BaPt3 [C2/m, monoclinic], neutral Pt vacancy (V_Pt) (site 3 of 3), periodic cell with 36 atoms | DFT-r2SCAN | density of states within about 0.4 eV of the Fermi energy 0.531 states/eV per atom
Sn4S3Se3Te2 [Pm] | DFT-r2SCAN | density of states within about 0.4 eV of the Fermi energy 0.182 states/eV per atom
MgZr2Rh [P4mm, tetragonal] | DFT-HSE06 | density of states within about 0.4 eV of the Fermi energy 0.413 states/eV per atom
Fe2MnSnN [P4/mmm, tetragonal] | DFT-PBEsol (remark: doubtful: the cells may be in different spin or electronic states, so their differences needn't come from the stated change) | density of states within about 0.4 eV of the Fermi energy 0.928 states/eV per atom | spin polarization near EF -30.00 %
TiPd2 [I4/mmm, tetragonal], Fe substituting for Pd (Fe_Pd), on 1 of 18 sublattice sites | DFT-HSE06 | density of states within about 0.4 eV of the Fermi energy 0.445 states/eV per atom | spin polarization near EF -1.61 % | total spin magnetic moment of the cell 2.603 μ_B | maximum site-projected spin moment 3.207 μ_B
Mg2Co3Ga [R-3m, rhombohedral] | TM | density of states within about 0.4 eV of the Fermi energy 0.598 states/eV per atom | spin polarization near EF -37.30 % | maximum site-projected spin moment 1.432 μ_B
Ti4C3Bi [P6_3/mmc, hexagonal] | MN15-L | density of states within about 0.4 eV of the Fermi energy 0.451 states/eV per atom
Pt2S3 (platinum sesquisulfide) [R-3m, rhombohedral], Rh substituting for Pt (Rh_Pt) (3-fold site), on 1 of 12 sublattice sites | r²SCAN+rVV10+SOC | density of states within about 0.4 eV of the Fermi energy 0.235 states/eV per atom
Ta6CrAlC4 [P-6m2, hexagonal], neutral Cr vacancy (V_Cr), periodic cell with 48 atoms | DFT-r2SCAN | density of states within about 0.4 eV of the Fermi energy 0.312 states/eV per atom | spin polarization near EF 20.78 % | total spin magnetic moment of the cell 6.701 μ_B | maximum site-projected spin moment 2.799 μ_B
ordered Sn0.25Ge0.625Si0.125 [Pm, monoclinic], neutral Sn vacancy (V_Sn) (next to 2 Ge and 2 Si), periodic cell with 32 atoms | MS2 | density of states within about 0.4 eV of the Fermi energy 0.235 states/eV per atom
Pd3In [P6_3/mmc, hexagonal] | MS-B86bl | density of states within about 0.4 eV of the Fermi energy 0.863 states/eV per atom
Ba3Ta2O7 [I4/mmm, tetragonal], Nb substituting for Ta (Nb_Ta), 12.5% Nb-doped | DFT-r2SCAN | density of states within about 0.4 eV of the Fermi energy 0.252 states/eV per atom
AuSnBi2 [P4/nmm, tetragonal] | DFT-PBEsol | density of states within about 0.4 eV of the Fermi energy 0.548 states/eV per atom
Ca3Ni2Zn2Sb4 [P-3m1, trigonal], neutral Sb vacancy (V_Sb) (4-fold site), periodic cell with 33 atoms | DFT-PBEsol | density of states within about 0.4 eV of the Fermi energy 0.492 states/eV per atom
famatinite-type Cu3AsSe4 | MVS (remark: doubtful: the average over energy may be far from the value at the Fermi level itself, and can even change the other way) | density of states within about 0.4 eV of the Fermi energy 0.274 states/eV per atom
YB4 [P4/mbm], V substituting for Y, 1 in 8 | EV93 | density of states within about 0.4 eV of the Fermi energy 0.180 states/eV per atom | total spin magnetic moment of the cell 0.004 μ_B | maximum site-projected spin moment 0.002 μ_B
V2MoAu [P4/mmm, tetragonal], Zn substituting for Au (Zn_Au), on 1 of 8 sublattice sites | vdW-DF3-opt2 | density of states within about 0.4 eV of the Fermi energy 1.078 states/eV per atom
ordered Zr0.8Ti0.2C [R-3m, rhombohedral] | DFT-HSE06 | density of states within about 0.4 eV of the Fermi energy 0.110 states/eV per atom
Ti3B4 [C2/m, monoclinic], Cd substituting for Ti (Cd_Ti) (7-fold site), on 1 of 15 sublattice sites | DFT-PBEsol | density of states within about 0.4 eV of the Fermi energy 0.375 states/eV per atom
La2Te5 [P21/m], Se substituting for Te (site 5 of 5), 1 in 20 | r²SCAN+D3(BJ) | density of states within about 0.4 eV of the Fermi energy 0.226 states/eV per atom
Y2Ir3Rh [R-3m, rhombohedral], Au substituting for Rh (Au_Rh), on 1 of 4 sublattice sites | DFT (LDA) | density of states within about 0.4 eV of the Fermi energy 0.735 states/eV per atom
Mo2AlC [R3m], B substituting for C, 14.3% B | OFR2 | density of states within about 0.4 eV of the Fermi energy 0.560 states/eV per atom
Si5C [Cmc21], neutral F interstitial, 60-atom cell | DFT (LDA) | density of states within about 0.4 eV of the Fermi energy 0.097 states/eV per atom
Ti2W2AlC3 [P-6m2, hexagonal], N substituting for C (N_C) (next to 6 Ti), 16.7% N-doped | HLE17 | density of states within about 0.4 eV of the Fermi energy 0.586 states/eV per atom
Ge5Si2C9 [Pm], Li substituting for Si (next to 1 C), 12.5% Li | DFT-r2SCAN | density of states within about 0.4 eV of the Fermi energy 0.144 states/eV per atom
Rh3Ge2 [P-3m1], Si substituting for Ge, 1 in 12 | DFT-HSE06 (remark: doubtful) | density of states within about 0.4 eV of the Fermi energy 0.241 states/eV per atom
AcMnOTe2 [C2/m, monoclinic], neutral O vacancy (V_O), periodic cell with 30 atoms | DFT-r2SCAN (remark: not the ground state) | density of states within about 0.4 eV of the Fermi energy 0.215 states/eV per atom | spin polarization near EF 56.36 % | total spin magnetic moment of the cell 26.14 μ_B | maximum site-projected spin moment 4.300 μ_B
Mg2RuIn [P6_3/mmc, hexagonal], Sn substituting for In (Sn_In), on 1 of 8 sublattice sites | DFT (LDA) | density of states within about 0.4 eV of the Fermi energy 0.554 states/eV per atom
ordered TaMoS1.5Se2.5 [P3m1, trigonal] | TM | density of states within about 0.4 eV of the Fermi energy 0.369 states/eV per atom
HfNbV2C4 [R3m, rhombohedral], Mn substituting for vanadium (Mn_V) (site 1 of 4), 25% Mn-doped | DFT-r2SCAN | density of states within about 0.4 eV of the Fermi energy 0.372 states/eV per atom | spin polarization near EF -9.68 % | maximum site-projected spin moment 2.552 μ_B
Zr3GaN2 [P6_3/mmc, hexagonal], As substituting for N (As_N), on 1 of 12 sublattice sites | r²SCAN+SOC | density of states within about 0.4 eV of the Fermi energy 0.389 states/eV per atom
Zr3Co2Cu3 [P31m, trigonal], neutral Zr vacancy (V_Zr), periodic cell with 24 atoms | rev-vdW-DF2 | density of states within about 0.4 eV of the Fermi energy 0.780 states/eV per atom